According to r2SCAN+rVV10, BaSbS2F (space group P-1) has a 3p orbital population per S atom (occupied states) of 4.8, a VBM-referenced center of mass of the occupied S 3p partial DOS of -1.61 eV, a 2p orbital population per F atom (occupied states) of 5.8 and a VBM-referenced center of mass of the occupied F 2p partial DOS of -3.52 eV.
According to r2SCAN, RbTlPbF4 (space group #107) has a 6s orbital population per Pb atom (occupied states) of 1.8, a VBM-referenced center of mass of the occupied Pb 6s partial DOS of -5.12 eV, a 6p orbital population per Pb atom (occupied states) of 0.8, a VBM-referenced center of mass of the occupied Pb 6p partial DOS of -3.52 eV, a 2p orbital population per F atom (occupied states) of 5.7 and a VBM-referenced center of mass of the occupied F 2p partial DOS of -2.48 eV.